Calculations on MgZnPb2Br8 in #12 (uniaxial strain ε = -1.5% along [010]) with HSE06+D3(BJ) yield a lowest Γ-point phonon frequency excluding acoustic modes (imaginary reported as negative) of 29.28 cm^-1.

Calculations on CdLuAsS in #160 with PET-MAD-S 1.6 (machine-learned potential) yield a G_H of 10.50 GPa, a Young's modulus E in the Hill approximation of 29.47 GPa, an elastic stiffness constant C11 of 64.15 GPa, an elastic stiffness constant C12 of 41.35 GPa, an elastic stiffness constant C13 of 40.88 GPa and an elastic stiffness constant C33 of 90.44 GPa.